DFT results

- IrSn2 [Fm-3m, cubic], pressurized to 2 GPa: PBE theoretical band gap 0.00 eV; vs expt.: IrSn2 (Fm-3m) at ambient pressure: band gap = 0 eV (a metal, no gap)
- PbHg3SeTe3 [P4/mmm, tetragonal], pressurized to 1.5 GPa: PBEsol (remark: doubtful) near-Fermi-level density of states (DOS, window half-width ≈ 0.2 eV) 0.455 states/eV per atom
- CaHF [F-43m, cubic], with the lattice vectors of CdHF: GW (G0W0@PBE) theoretical smallest valence-to-conduction band gap at the same k-point 8.633 eV
- L12 ZrAl3 [Pm-3m]: PBE near-Fermi-level density of states (DOS, window half-width ≈ 0.2 eV) 0.457 states/eV per atom, free-carrier plasma energy averaged over all directions 6.686 eV, bulk resistivity × MFP, directional mean 9.547 10⁻¹⁶ Ω m²
- TiV2NbO8 [Cmm2]: PBEsol volume per atom 10.4 Å³ per atom
- La2CrAlO6 [R-3, rhombohedral]: PBE formation energy from the elements -3.05 eV per atom
- L10 PdHg, +1.5% biaxial strain parallel to (001): WC near-Fermi-level density of states (DOS, window half-width ≈ 0.2 eV) 0.338 states/eV per atom, mean Fermi speed 8.285 10⁵ m/s, avg. in-plane stress (+ = tension) 1.121 GPa
- Ag4As4Se7S [R3m]: SevenNet-l3i5 (machine-learned potential) formation energy from the elements -0.07 eV per atom
- FeGa2Te4 [P-42m], at 3 GPa: r2SCAN+rVV10 magnetic moment per atom 0.00 μ_B/atom
- BiVS4 [P-6m2, hexagonal], magnetic ordering: ferromagnetic: PBE+D3(BJ) magnetic moment per atom 0.13 μ_B/atom
- spinel CdAl2O4 [Fd-3m], -0.8% uniaxial strain along [001]: PBEsol static dielectric constant ε_0 9.4
- GeSiO4 [Cc, monoclinic]: HSE06@PBE theoretical smallest valence-to-conduction band gap at the same k-point 6.251 eV
- cubic SrTaO3: rev-vdW-DF2 bulk modulus 192 GPa
- body-centered cubic Mo: PBEsol near-Fermi-level density of states (DOS, window half-width ≈ 0.2 eV) 0.631 states/eV per atom, mean Fermi speed 7.838 10⁵ m/s
- LiInPtSn [F-43m, cubic]: WC near-Fermi-level density of states (DOS, window half-width ≈ 0.2 eV) 0.275 states/eV per atom, mean Fermi speed 8.461 10⁵ m/s
- YSc2In2N5 [R3m, rhombohedral]: r2SCAN theoretical band gap 1.13 eV
- As4P3Br3, sheet: PBE (remark: doubtful) ionization potential 5.40 eV
- Y2Ga3Al3N8 [Pm, monoclinic]: PBE (remark: doubtful: it includes the strain energy of another functional's geometry) formation energy from the elements -0.95 eV per atom
- Cs2V5O13 [I4mm, tetragonal]: r2SCAN magnetic moment per atom 0.05 μ_B/atom
- YScAl2O6 [P21/c]: SevenNet-l3i5 (machine-learned potential) (remark: without LO-TO splitting) highest optical phonon frequency at Γ 810 1/cm
- CdZn4S5 [I-4m2, tetragonal]: PBEsol electron effective mass m* 0.15 m0
- NiCu3 [R-3m], -0.5% biaxial strain in the (0001) plane: CHGNet 0.3.0 (machine-learned potential) elastic strain energy 0.498 meV per atom, avg. in-plane stress (+ = tension) -1.339 GPa
- Cu3Al2 [C2/m, monoclinic]: RPBE volume per atom 13.3 Å³ per atom
- YSc3GaN5 [R3m, rhombohedral]: PBEsol density 5.280 g/cm3, avg. NN distance r_NN 2.234 angstrom, lattice constant a 3.204 angstrom, lattice constant c 38.59 angstrom, average of the 6 shortest interatomic distances from the Ga site 2.187 angstrom
- cubic perovskite SrTiO3, pressurized to 6 GPa: TPSS (remark: doubtful) direction-averaged hole mass m_h (harmonic mean) 1.108 m0
- NaCuHg [P-6m2, hexagonal]: RPBE (remark: doubtful: it relaxed to a cell whose proportions differ from the given one's by over 8%; without LO-TO splitting) highest optical phonon frequency at Γ 207 1/cm
- Ba2ZrFeO6 [Fm-3m, cubic], pressurized to 12 GPa: PBEsol near-Fermi-level density of states (DOS, window half-width ≈ 0.2 eV) 0.351 states/eV per atom, spin polarization near the Fermi level -99.95 %, largest local spin magnetic moment μ_spin 1.572 μB
- PtAgCuNi [Pmmm, orthorhombic]: SevenNet-l3i5 (machine-learned potential) volume per atom 14.1 Å³ per atom
- Zr2TaCo2Si3 [Cmc21, orthorhombic], +1.6% (001) biaxial strain, out-of-plane dimension fixed: PBEsol near-Fermi-level density of states (DOS, window half-width ≈ 0.4 eV) 0.660 states/eV per atom, elastic strain energy 10.46 meV per atom, avg. in-plane stress (+ = tension) 6.870 GPa
- Mg3GaAs [Pm-3m, cubic]: PBE bulk modulus 33 GPa
- GeBiSbTe4 [I-4m2, tetragonal]: PBE lowest zone-centre optic mode frequency (negative when imaginary) -111.8 1/cm
- CdSnO3 [R32, rhombohedral], +2% biaxial strain parallel to (11-20): PBE (remark: doubtful: the gap is so narrow that the bands may be inverted) electron effective mass m* 0.13 m0